strontium tantalum titanium oxide Sr2TaTiO6 (space group Fm-3m); DFT-PBE (remark: doubtful: the cell and its end members may not have kept one structure); energy of mixing ΔE_mix (reference states: SrTiO3 and SrTaO3, both in space group Pm-3m) -50.20 meV atom⁻¹